Simulation summary

Within HSE06, Si substituting for B (Si_B) in zincblende boron nitride (charge 0, spin 1/2, about C3v symmetry, nucleus: B with 4 N at 1.54 to 1.58 Å, 2.62 Å from the atom with the most spin, mean of 3 alike) (remark: this charge is never the stable one; the cell is far too small for this state; in a test radical the isotropic part was over 25% off the all-electron value) is found to have an a_iso(¹¹B) of 0.10 MHz and a b(¹¹B) (A∥ = a + 2b) of 0.66 MHz.
Within PBEsol on HSE06 geometries, B substituting for Mg paired with N substituting for O (B_Mg–N_O) in magnesium oxide (charge +1, spin 1/2, about Cs symmetry, nucleus: B with 2 O at 1.41 Å, 1 N at 1.44 Å and 3 Mg at 2.43 to 2.47 Å, part of the defect, 1.44 Å from the atom with the most spin) (remark: this charge is never the stable one) is found to have an a_iso(¹¹B) of -20.3 MHz, a b(¹¹B) (A∥ = a + 2b) of 3.12 MHz, a CQ(¹¹B) of 3.09 MHz and a spin-up minus spin-down electron count in the atom's Voronoi cell of -0.006 electrons.